{"formula": "bare Cu(111)", "case": "reaction Ru(tmm)(CO)3 → Ru(tmm)(CO)2* + CO* (Ru(tmm)(CO)3 = tricarbonyl(trimethylenemethane)ruthenium) at a full inhibitor layer of butanoic acid (bound by nPrCOOH → C4H7O2* + ½ H2; 6.1 per nm²), less one molecule per cell,, 1.48 nm² cell, gas at 10 Pa", "xc": "transition-state theory on r²SCAN+rVV10", "remark": "not checked against measurements; an unconfirmed saddle; the inhibitors move aside, over an unknown barrier; the product can fall back, so it assumes a further step that takes 1 s; with estimated vibrations", "log10 of the net rate per site in s⁻¹ at 150 °C, for this reaction in the absence of competing ones": -28.2, "log10 of the net rate per site in s⁻¹ at 250 °C, for this reaction in the absence of competing ones": -25.3, "log10 of the net rate per site in s⁻¹ at 350 °C, for this reaction in the absence of competing ones": -23.3}
{"formula": "amorphous HfO2 with 6.7 OH per nm²", "case": "reaction HfCl4 → HfCl3* + Cl* at a full inhibitor layer of benzoic acid (bound by PhCOOH + OH* → C7H5O2* + H2O; 5.0 per nm²), less one molecule per cell,, 1.19 nm² cell, gas at 10 Pa", "xc": "transition-state theory on HSE06-D3(BJ)//r²SCAN+rVV10", "remark": "not checked against measurements; from a constrained structure, not a true saddle; one patch of a glass that a learned potential made; the product can fall back, so it assumes a further step that takes 1 s; the top may be a constrained point on the way into the layer; with estimated vibrations", "log10 of the net rate per site in s⁻¹ at 150 °C, for this reaction in the absence of competing ones": -4.4, "log10 of the net rate per site in s⁻¹ at 250 °C, for this reaction in the absence of competing ones": -6.1, "log10 of the net rate per site in s⁻¹ at 350 °C, for this reaction in the absence of competing ones": -7.3}
{"formula": "amorphous SiO2 with 4.1×10¹⁴ OH/cm²", "case": "reaction O-[C5H10F3Si]* + Ru(EtCp)2 → O-Ru(EtCp)* + [C5H10F3Si]EtCp (Ru(EtCp)2 = bis(ethylcyclopentadienyl)ruthenium) at a full inhibitor layer of (dimethylamino)dimethyl(3,3,3-trifluoropropyl)silane (bound by SiMe2(C2H4CF3)(NMe2) + H* → SiC5H10F3* + C2H7N; 2.1 per nm²), less one molecule per cell,, 10 Pa gas pressure, 1.45 nm² cell", "xc": "transition-state theory on optB88-vdW//r²SCAN+rVV10", "remark": "not checked against measurements; a higher saddle may lie on the way; an unconfirmed saddle; one patch of a glass that a learned potential made; the separated products may be too high; the slab has a lower form; with estimated vibrations", "log10 of the net rate per site in s⁻¹ at 150 °C, for this reaction in the absence of competing ones": -34.0, "log10 of the net rate per site in s⁻¹ at 250 °C, for this reaction in the absence of competing ones": -26.4, "log10 of the net rate per site in s⁻¹ at 350 °C, for this reaction in the absence of competing ones": -22.7}
{"formula": "bare (110) face of molybdenum", "case": "reaction ZnEt2 → C4H9Zn* + H* (by C-H scission; ZnEt2 = diethylzinc) at a full inhibitor layer of butanethiol (bound by BuSH → C4H9S* + ½ H2; 5.9 per nm²), 10 Pa gas pressure, 1.54 nm² cell", "xc": "transition-state theory on optB88-vdW//r²SCAN+rVV10", "remark": "not checked against measurements; assumes that the H is carried off; from a constrained structure, not a true saddle; other bonds change too; the inhibitors move aside, over an unknown barrier; the top may be a constrained point on the way into the layer; with estimated vibrations", "log10 of the net rate per site in s⁻¹ at 150 °C, for this reaction in the absence of competing ones": -23.0, "log10 of the net rate per site in s⁻¹ at 250 °C, for this reaction in the absence of competing ones": -18.7, "log10 of the net rate per site in s⁻¹ at 350 °C, for this reaction in the absence of competing ones": -15.7}
{"formula": "bare (0001) face of ruthenium", "case": "reaction HfCl4 → HfCl3* + Cl* at a full inhibitor layer of butylphosphonic acid (bound by BuPO3H2 → PC4H10O3* + ½ H2; 5.7 per nm²), less one molecule per cell,, 10 Pa gas pressure, 1.57 nm² cell", "xc": "transition-state theory on rev-vdW-DF2//r²SCAN+rVV10", "remark": "not checked against measurements; from a constrained structure, not a true saddle; the inhibitors move aside, over an unknown barrier; the reference layer relaxed to a lower form; the top may be a constrained point on the way into the layer; with estimated vibrations", "log10 of the net rate per site in s⁻¹ at 150 °C, for this reaction in the absence of competing ones": -19.6, "log10 of the net rate per site in s⁻¹ at 250 °C, for this reaction in the absence of competing ones": -15.9, "log10 of the net rate per site in s⁻¹ at 350 °C, for this reaction in the absence of competing ones": -13.4}
{"formula": "bare TiN(100)", "case": "reaction Ru(tmm)(CO)3 → Ru(tmm)(CO)2* + CO* (Ru(tmm)(CO)3 = tricarbonyl(trimethylenemethane)ruthenium) at a full inhibitor layer of phenol (bound by phenol → C6H5O* + ½ H2; 5.6 per nm²), less one molecule per cell,, 1.78 nm² cell, gas at 10 Pa", "xc": "transition-state theory on optB88-vdW//r²SCAN+rVV10", "remark": "not checked against measurements; from a constrained structure, not a true saddle; the final products' energy is unknown; with estimated vibrations", "log10 of the net rate per site in s⁻¹ at 150 °C, for this reaction in the absence of competing ones": -46.4, "log10 of the net rate per site in s⁻¹ at 250 °C, for this reaction in the absence of competing ones": -38.0, "log10 of the net rate per site in s⁻¹ at 350 °C, for this reaction in the absence of competing ones": -32.2}
{"formula": "amorphous Si3N4 with 4.3×10¹⁴ cm⁻² NH2 and 4.3×10¹⁴ cm⁻² NH", "case": "reaction N-H* + Ru(tmm)(CO)3 → N-Ru(CO)3(tmm·H)* (Ru(tmm)(CO)3 = tricarbonyl(trimethylenemethane)ruthenium) at a full inhibitor layer of pinacolborane (bound by HBpin + H* → BC6H12O2* + H2; 1.7 per nm²), 10 Pa gas pressure, 1.16 nm² cell", "xc": "transition-state theory on r²SCAN+rVV10", "remark": "not checked against measurements; its edge-sharing tetrahedra may be unusually reactive; one patch of a glass that a learned potential made; the product can fall back, so it assumes a further step that takes 1 s; the slab has a lower form; with estimated vibrations", "log10 of the net rate per site in s⁻¹ at 150 °C, for this reaction in the absence of competing ones": -16.8, "log10 of the net rate per site in s⁻¹ at 250 °C, for this reaction in the absence of competing ones": -16.2, "log10 of the net rate per site in s⁻¹ at 350 °C, for this reaction in the absence of competing ones": -15.8}
{"formula": "bare (110) face of tungsten", "case": "reaction SiMe2(tBu)(NMe2) → SiMe2(tBu)* + NMe2* (SiMe2(tBu)(NMe2) = (tert-butyl)(dimethylamino)dimethylsilane), 10 Pa gas pressure, 1.13 nm² cell", "xc": "transition-state theory on optB88-vdW//r²SCAN+rVV10", "remark": "r2SCAN+rVV10 missed its lab check on sticking probabilities; crowded by its periodic images; with estimated vibrations", "log10 of the net rate per site in s⁻¹ at 150 °C, for this reaction in the absence of competing ones": -4.1, "log10 of the net rate per site in s⁻¹ at 250 °C, for this reaction in the absence of competing ones": -4.0, "log10 of the net rate per site in s⁻¹ at 350 °C, for this reaction in the absence of competing ones": -3.9, "log10 of the net rate per site in s⁻¹ at 450 °C, for this reaction in the absence of competing ones": -3.9}
{"formula": "AlN(0001), with NH2 on three in four of the top Al atoms and NH3 on the rest, carrying the product of N-H* + Ru(cymene)(chd) → N-Ru(cymene)(chd·H)*", "case": "reaction Ru(cymene)(chd·H)* + H2 → RuH(cymene)* + chd·H2, 10 Pa gas pressure, 1.00 nm² cell", "xc": "transition-state theory on r²SCAN+rVV10", "remark": "not checked against measurements; a higher saddle may lie on the way; a lower path may exist; the polar slab has an unscreened field; the precursor's own reaction is doubtful; with estimated vibrations", "log10 of the net rate per site in s⁻¹ at 150 °C, for this reaction in the absence of competing ones": -8.0, "log10 of the net rate per site in s⁻¹ at 250 °C, for this reaction in the absence of competing ones": -5.5, "log10 of the net rate per site in s⁻¹ at 350 °C, for this reaction in the absence of competing ones": -3.8, "log10 of the net rate per site in s⁻¹ at 450 °C, for this reaction in the absence of competing ones": -2.6}
{"formula": "amorphous Al2O3 with 7.2 F per nm²", "case": "reaction F* + HfCl4 → Cl* + HfFCl3 at a full inhibitor layer of aniline (bound by aniline → aniline*; 0.9 per nm²), 1.11 nm² cell, gas at 10 Pa", "xc": "transition-state theory on rev-vdW-DF2//r²SCAN+rVV10", "remark": "not checked against measurements; in the adsorbed product the ligand only bridges to the surface; one patch of a glass that a learned potential made; the slab has a lower form; with estimated vibrations", "log10 of the net rate per site in s⁻¹ at 150 °C, for this reaction in the absence of competing ones": 4.0, "log10 of the net rate per site in s⁻¹ at 250 °C, for this reaction in the absence of competing ones": 4.0, "log10 of the net rate per site in s⁻¹ at 350 °C, for this reaction in the absence of competing ones": 3.9}